Calculated properties

Calculations on CuBS2 (space group P3m1) with r²SCAN+rVV10 yield a net spin moment of 0.00 μB per atom.

With hybrid DFT (HSE06), we obtain for Rb3CuC4 (space group C2/m) a net spin moment of 0.00 μB per atom.

Calculations on KCaBr3 (space group Pnma) with r²SCAN+rVV10 yield a net spin moment of 0.00 μB per atom.

Calculations on Rb2Sr2Co2O7 (space group P-31m, no. 162) with r²SCAN+U yield a net spin moment of 0.00 μB per atom.

With r²SCAN+U+rVV10, we obtain for NiVBr6 (space group R-3) a ΔE_f of -0.64 eV per atom.

With r²SCAN+U+rVV10, we obtain for Tl3CoCl5 (space group P2221, no. 17) a ΔE_f of -1.10 eV per atom.

Calculations on TaBr2F2 (space group Cmce, no. 64) with r²SCAN+rVV10 yield a ΔE_f of -2.04 eV per atom.

Calculations on beta-BiI with r²SCAN+rVV10 yield a ρ of 6.95 g/cc, an E_compound − E_competing phases of 13 meV atom⁻¹ and an atomization energy per atom of 2.33 eV per atom.

Calculations on NaCoMn2O6 (space group P1, no. 1) with r²SCAN+U yield a ρ of 4.03 g/cc and an E_compound − E_competing phases of 7 meV atom⁻¹.

With DFT (r2SCAN), we obtain for Te2SO7 (space group Pmn21, no. 31) a clamped-ion permittivity ε_∞ computed with the r2SCAN functional of 3.80.

With HSE06+D3, we obtain for AgTiO2F (space group I212121, no. 24) a volume of 11.3 A^3/atom.

With r²SCAN+U, we obtain for Ruddlesden-Popper Sr3Cr2O7 (space group I4/mmm) a ρ of 5.41 g/cc.

With r²SCAN+rVV10, we obtain for RhRuF6 (space group R-3) a volume of 11.7 A^3/atom.

As measured, HoH2 (Fm-3m) has a density of 8.04 g/cm³ (fluorite). Calculations on HoH2 (space group Fm-3m, no. 225) with DFT (r2SCAN) yield a ρ of 8.17 g/cc, an E_compound − E_competing phases of -27 meV atom⁻¹ and a total density of states (TDOS) at E_F of 0.20 per eV per atom.

Calculations on CeCoAl (space group Cmcm, no. 63) with DFT (PBE) yield a ρ of 6.04 g/cc, an E_compound − E_competing phases of 151 meV atom⁻¹, an atomization energy per atom of 4.64 eV per atom and a total density of states (TDOS) at E_F of 1.52 per eV per atom.

With QSGW, we obtain for LiBS2O8 (space group P-4, no. 81) a minimum vertical gap E_g,dir in qsGW of 12.34 eV.